Simulation summary

Formula  Case  Functional  W-C distance at the transition state (a bond that the reaction forms) [Å]  Al-Cl distance at the transition state (a bond that the reaction forms) [Å]  C-Al distance at the transition state (a bond that the reaction breaks) [Å]  W-Cl distance at the transition state (a bond that the reaction breaks) [Å]  Lower bound on the transition state's imaginary frequency [cm-1]
α-cristobalite SiO2(101) with 4.9 single silanols per nm²  reaction O-WCl4* + AlEt3 → O-WEtCl3* + AlEt2Cl (ligand swap with a co-reactant; following O-H* + WCl5 → O-WCl4* + HCl; the grafted W is bonded to one O and one OH of the surface), 1.63 nm² cell  r2SCAN+rVV10  2.20  2.20  2.60  2.62  56